With r2SCAN+rVV10, we obtain for the reaction O-H* + RuO4 → O* and (RuO4·H)* on TiN(111) capped by 1 ML O in the next-layer N positions, with one in three O bearing H (supercell area of 0.93 nm²) a d_H-O (new bond, product state) of 0.97 Å. With r2SCAN with semicore states, we obtain for a Ga atom (bonded to 5 O at 1.83 to 2.19 Å) in Ga₂O₃ in the amorphous phase (quenched structure 3, no defects) (remark: such values missed their lab check; a learned potential made the glass) a C_Q (e²qQ/h) of ⁷¹Ga of 18.0 MHz. Calculations on C on Ge's site next to interstitial H in diamond-cubic Ge (space group Fd-3m) (net spin 1 μB at charge 0 and 0 μB at charge -1, in a metastable form at charge -1) with HSE yield a ΔQ (0/-1) of 3.62 amu^½ Å and a maximum atomic displacement between charge states 0 and -1 of 0.30 Å. With HSE06-D3(BJ)//r2SCAN+rVV10, we obtain for the reaction [C6H6N]* + HfCl4 → Cl* + [C6H6N]HfCl3 at a full inhibitor layer of aniline (bound by aniline + OH* → C6H6N* + H2O; 2.7 per nm²) on Mo native oxide, modeled as a-MoO₃ with 4.1 OH/nm² (supercell area of 1.46 nm²) (remark: not checked against measurements; from a constrained structure, not a true saddle; one patch of a glass that a learned potential made; the products lie above the transition state) an apparent activation energy relative to the separated reactants of 0.51 eV.